Calculated properties

* OsAl (Pm-3m), B trapped at a vacancy of Al, B next to 8 Os and 6 Al: RPBE on rescaled r²SCAN geometries (remark: not checked against measurements; the lone vacancy reconstructs, with one Os atom moved from its own site to a site of Al) binding energy of interstitial boron to the vacancy excluding ZPE (positive for attraction) 1.86 eV, Eb(B–vacancy) for interstitial B (positive = bound, incl. r²SCAN ZPE) 1.95 eV
* Al3Sc (Pm-3m), B trapped at a vacancy of Al, B next to 4 Al and 4 Sc: r²SCAN+rVV10 on rescaled r²SCAN geometries (remark: not checked against measurements) binding energy of interstitial boron to the vacancy excluding ZPE (positive for attraction) 0.87 eV, Eb(B–vacancy) for interstitial B (positive = bound, incl. r²SCAN ZPE) 0.94 eV
* WSi2 (I4/mmm), B trapped at a vacancy of Si, B next to 5 Si and 5 W: RPBE on rescaled r²SCAN geometries (remark: not checked against measurements) binding energy of interstitial boron to the vacancy excluding ZPE (positive for attraction) 3.08 eV, Eb(B–vacancy) for interstitial B (positive = bound, incl. r²SCAN ZPE) 3.14 eV
* copper (Fm-3m), B trapped at a vacancy, B next to 12 Cu: PBEsol on rescaled r²SCAN geometries (remark: not checked against measurements) binding energy of interstitial boron to the vacancy excluding ZPE (positive for attraction) 1.20 eV, Eb(B–vacancy) for interstitial B (positive = bound, incl. r²SCAN ZPE) 1.29 eV
* tantalum carbide (Fm-3m), B trapped at a vacancy of C, B next to 6 Ta: r²SCAN+rVV10 on rescaled r²SCAN geometries (remark: not checked against measurements) binding energy of interstitial boron to the vacancy excluding ZPE (positive for attraction) 4.64 eV, Eb(B–vacancy) for interstitial B (positive = bound, incl. r²SCAN ZPE) 4.64 eV
* titanium carbide (Fm-3m), B trapped at a vacancy of Ti, B next to 4 C, host C displaced off the lattice sites: PBEsol on rescaled r²SCAN geometries (remark: not checked against measurements; the lone vacancy reconstructs, with host C displaced off the lattice sites) binding energy of interstitial boron to the vacancy excluding ZPE (positive for attraction) 2.59 eV, Eb(B–vacancy) for interstitial B (positive = bound, incl. r²SCAN ZPE) 2.60 eV
* ruthenium monosilicide (Pm-3m), B trapped at a vacancy of Si, B next to 4 Ru and 1 Si: DFT-r2SCAN (remark: not checked against measurements) binding energy of interstitial boron to the vacancy excluding ZPE (positive for attraction) 1.41 eV, interstitial B–vacancy binding energy including zero-point energy (positive = attractive) 1.45 eV